Calculated properties

| compound | space group | system | theory | remark | result |
|---|---|---|---|---|---|
| aqueous oxidation of the Si-Ge bond in SiH3-GeH3, a cluster model of SiGe, by peracetic acid with HF | - | 3 extra waters included explicitly, relative to the preassociated etchant at 1 M, single-step oxidation path | ωB97M-V/SMD//B3LYP-D4 | this method missed its lab check; the change with temperature is unreliable; ωB97M-V's barriers for Ge and SiGe are far above those from measured etch rates | Gibbs energy barrier at 80 °C (largest rise from the reactants or any minimum reached first) 127.9 kJ/mol; log10 of the Eyring rate per bond in s⁻¹ (80 °C, 1 mol/L of preassociated etchant) -6.0 |
| C2H4 adsorbed on Al-terminated D023-ZrAl3(110) | - | - | r²SCAN+rVV10//rev-vdW-DF2 | the same calculation in rev-vdW-DF2 missed its lab check | adsorption energy (negative if bound) -1.08 eV; formation energy (against CH4(g) and H2(g)) 1.54 eV |
| baddeleyite-type hafnia | - | Mg interstitial defect, defect charge +2, conc. 1E20 cm-3, w/o free-carrier scattering, directional avg. | HSE06 (partly with r²SCAN force constants) + T-matrix and Boltzmann transport | the same calculation in r2SCAN missed its lab check on dopants that give free carriers; the defect's scattering is probably a little low; the host's anharmonic force constants fit less well than usual | reduction of the lattice thermal conductivity at 300 K 18 %; added thermal resistivity at 300 K 17 m K/kW |
| cubic gallium arsenide (GaAs) | F-43m, #216 | interstitial Ni at the As-core 90° Lomer dislocation, Burgers vector 1/2⟨110⟩, line along ⟨110⟩, glide plane (001), core structure: 5/7 ring, one defect per 16.0 Å of line | HSE06 on r²SCAN geometries | the same calculation in r2SCAN missed its lab check in Si; the crystal between the cell's cores is strongly sheared | binding energy to the dislocation (positive if they attract, Fermi level 0.28 eV above the valence band) 0.24 eV; binding energy to the dislocation (positive if they attract, Fermi level 0.69 eV above the valence band) 0.56 eV |
| 3C-silicon carbide | - | Au on the Si site, 3C polytype, charge 0, spin 3/2, about Td symmetry, nucleus: C with 4 Si at 1.88 to 1.89 Å, 4.78 Å from the atom with the most spin, mean of 12 alike | PBEsol on HSE06 geometries | - | isotropic ¹³C hyperfine coupling a 5.30 MHz; axial ¹³C hyperfine coupling b (A∥ = a + 2b) 1.39 MHz; net spin on the atom (in its Voronoi cell) 0.038 electrons |
| zinc-blende InP | F-43m | vacancy of P next to interstitial H, charge +1, spin 1/2, about Cs symmetry, nucleus: P with 4 In at 2.56 Å, 6.54 Å from the atom with the most spin | PBEsol on HSE06 geometries | this charge is never the stable one | net spin on the atom (in its Voronoi cell) 0.015 electrons |
| gaseous MoCl4I | - | name: tetrachloroiodomolybdenum | G0W0@ωB97X-D3(BJ)//ωB97X-D3(BJ) | not checked against measurements | binding energy of occupied level 7 (counted from the highest, with levels of like energy grouped) 12.4 eV; binding energy of occupied level 8 (counted from the highest, with levels of like energy grouped) 12.6 eV; binding energy of occupied level 9 (counted from the highest, with levels of like energy grouped) 12.9 eV; binding energy of occupied level 10 (counted from the highest, with levels of like energy grouped) 13.3 eV; binding energy of occupied level 11 (counted from the highest, with levels of like energy grouped) 13.9 eV; binding energy of occupied level 12 (counted from the highest, with levels of like energy grouped) 14.1 eV |
| bilayer of ZrSSe (Se-Zr-S from the bottom) on ZrSSe (S-Zr-Se from the bottom) in AbC BcA stacking | - | atomic planes listed from the bottom, A/B/C for anions and a/b/c for cations | LDA | not checked against measurements | energy relative to AbC AbC stacking 53.32 meV per unit cell; interlayer spacing between the facing atomic planes 3.042 Å; interlayer shear mode of rigid layers 9.4 cm-1; interlayer breathing mode of rigid layers 35.7 cm-1 |
| amorphous In-Ga mixed oxide with a molar In-to-Ga ratio of 2:1 | - | O atom (neighbours Ga at 1.99 Å (which has 5 O), In at 2.09 Å (4 O), In at 2.15 Å (5 O), In at 2.65 Å (6 O)), defect-free cell from quench 4, reconstructed into a lower-energy geometry, 1 eV spectral smearing, energy scale anchored to the experimental peak of ZnO | LAK with a full core hole on r²SCAN geometries | such values missed their lab check; a learned potential made the glass | onset of the O K-edge absorption (where the cross-section reaches 0.25 Mb) 530.64 eV; centroid of the O K-edge absorption (over 528 to 548 eV) 538.29 eV; peak energy of the O K-edge absorption (1st of 3 peaks) 532.7 eV; peak energy of the O K-edge absorption (2nd of 3 peaks) 534.5 eV; peak energy of the O K-edge absorption (3rd of 3 peaks) 539.8 eV |
| bare Re(0001) | - | ordered monolayer of the amine C18H39N (R-NH2 → RNH2*, R = octadecyl), 3.81 molecules per nm², 1 per cell | rev-vdW-DF2 | this kind of calculation missed its lab check | monolayer thickness (from the uncoated surface's top atom to the molecules', not counting H) 17.5 Å |
| Sn at the Rh(111)/β-Si3N4(0001) coincidence interface | - | solute substitution for Rh at a distance of 0.8 Å from the interface plane, one solute per 1.56 nm², 25:3 surface-cell coincidence, 30° rotation, strain on Si3N4 2% and 2% | r2SCAN | not checked against measurements; an idealized interface, with no sites tried inside the Si3N4 | segregation energy from a substitutional site in bulk Rh (negative if bound) -0.23 eV |
| bare AlN(10-10) surface | - | C atom (bonded to O and W, and to N of the surface; C-O 1.33 Å, C-W 2.22 Å, C-surface N 1.35 Å) of intact adsorbed W(CO)6, surface coverage 1.08 nm⁻² | HSE06 ΔSCF on r²SCAN+rVV10 geometries | its lab check passed, but had no case like this; at best metastable, as a reacted form is lower; a bond of the surface opens; less sure, as electrons probably drifted into a level that the hole pulls down | core-level C 1s binding energy (from the vacuum level of the adsorbate-free surface, calibrated to one measured line) 291.14 eV |
| IrAl | Pm-3m | Ti migration by the vacancy mechanism, on Al's site, paired with a vacancy of Al | optB86b-vdW on r²SCAN geometries | not checked against measurements; activation energies built on it missed their lab check | migration barrier (in all three dimensions) 3.32 eV; top of the highest hop in which the guest moves (above the lowest guest-vacancy pair) 3.32 eV |
| amorphous In-Ga-Zn oxide (In:Ga:Zn = 3:2:1) | - | Ga atom (neighbours O at 1.81, 1.85 and 1.93 Å; H at 1.66 Å; nearest metal In at 3.16 Å; 1.66 Å from the defect) at an O vacancy holding one H (charge +1; as H on metal; the missing O was bonded to 2 In, 1 Ga and 1 Zn; nearest metals Ga at 1.9 Å, Zn at 2.1 Å, In at 2.3 Å, In at 2.7 Å and In at 3.2 Å) | r²SCAN ΔSCF | not checked against measurements; a learned potential made the glass; without the cell's charged background, about 0.2 eV higher per unit of positive charge | core-level Ga 2p binding-energy shift (relative to its element's mean in the defect-free film) 0.21 eV |
| zinc-blende InAs | F-43m | Co on In's site, charge -1, 3 unpaired electrons, no free-carrier scattering, 1e20 defects/cm³ | r²SCAN + T-matrix and Boltzmann transport | this method missed its lab check on dopants that give free carriers; leaves out scattering by the defect's spin or reorientation; the host's gap nearly or wholly closes in this functional | mean phonon-defect scattering rate from the mass change alone (0.5 THz) 0.015 ns⁻¹; mean phonon-defect scattering rate from the mass change alone (1 THz) 0.35 ns⁻¹; mean phonon-defect scattering rate from the mass change alone (1.5 THz) 4.8 ns⁻¹; mean phonon-defect scattering rate from the mass change alone (2 THz) 18 ns⁻¹ |
| orthorhombic antimony triselenide | Pnma, #62 | P interstitial defect | r²SCAN+rVV10 with HSE06 band edges | a lower state may be missing | zero phonon line (hole capture at charge +2) 0.83 eV |
| bare C54-TiSi2(001) | - | C atom (bonded to 3 H and N; C-N 1.44 Å) of intact adsorbed SiH(NMe2)3, coverage 0.64 per nm² | r²SCAN+rVV10 | the thin slab distorts; the surface is metastable, as it has a lower form | shortest bond length C-H 1.09 Å; longest bond length C-H 1.12 Å; height above the adsorbate-free surface's top heavy atom 2.8 Å |
| GaMe3 adsorbed on bare amorphous Al2O3 | - | molecular adsorption, coverage 0.90 nm⁻² | rev-vdW-DF2//r²SCAN+rVV10 | not checked against measurements; partly dissociated, with a bond stretched by over 18%; one small patch, and a learned potential made the glass; at best metastable, as a reacted form is lower in r2SCAN+rVV10 | adsorption energy (negative if bound) -1.68 eV |
| amorphous phase of In-Ga-Zn-O with 2:1:3 cation stoichiometry | - | Zn atom (bonded to 4 O; 3.56 Å from the defect) at an O vacancy holding one H (charge +1; as H on metal; the missing O was bonded to 2 In and 2 Zn; nearest metals Zn at 2.0 Å, In at 2.3 Å, In at 2.3 Å, Zn at 3.0 Å and Zn at 3.1 Å) | HSE06 on r²SCAN geometries | such values missed their lab check; a learned potential made the glass | quadrupole coupling C_Q of ⁶⁷Zn -26.4 MHz |
| wet-chemical oxidation of the Si-H bond of Si(OH)3-H by H2O2 with added NH3 in aqueous solution | - | 3 extra explicit H2O, preassociated etchant at 1 mol/L, multistep oxidation | DLPNO-CCSD(T)/CBS//B3LYP-D4 plus ωB97M-V/SMD solvation | this method missed its lab check; the change with temperature is unreliable | log10 of the Eyring rate per bond in s⁻¹ (80 °C, 1 mol/L of preassociated etchant) -0.1 |
| H-containing Si vacancy near the interface of Si4O5N2 on (001) Si | - | 1.0 angstroms inside the silicon from interface 1 | HSE06 | one site in one model; its rebonding leaves an atom further out short of a bond; the passivant doesn't stay bonded at the defect; not checked against measurements | binding energy (positive if bound) relative to a free H atom (charge +2 before and after) 2.22 eV |
| substitutional Sb on the Pd site in amorphous Pd80Si20 | - | averaged over sites | r2SCAN | not checked against measurements; a learned potential made the glass | substitution energy (against bulk Sb and bulk Pd) 0.45 eV |
| h-BN | P63/mmc | B on N's site next to a vacancy of N, at the measured lattice, charge 0, spin 1/2, about Cs symmetry, nucleus: B with 2 N at 1.39 to 1.40 Å, 2.71 Å from the atom with the most spin | DD-PBE0 on HSE06 geometries | - | isotropic ¹¹B hyperfine coupling a -7.16 MHz; axial ¹¹B hyperfine coupling b (A∥ = a + 2b) 0.62 MHz; quadrupole coupling eQVzz/h of ¹¹B -4.57 MHz; net spin on the atom (in its Voronoi cell) 0.001 electrons |
| AlH(CH3)2_ad → AlH(CH3)_ad + CH3_ad on I-precovered Al3Ti(110) (Al-term., 6.4 I_ad/nm²) | - | in-plane cell area 1.4 nm² | harmonic transition-state theory on rev-vdW-DF2 | this method missed its lab check on clean surfaces' barriers; the surface itself rearranges; the layer rearranges into a lower form than its reference; an adsorbed state may be short-lived; the layer has a lower arrangement that the search missed; counts from the reactant's rearranged layer | log10 of the forward rate constant in s⁻¹ (200 °C) 6.3; log10 of the forward rate constant in s⁻¹ (300 °C) 7.3; log10 of the forward rate constant in s⁻¹ (400 °C) 8.0 |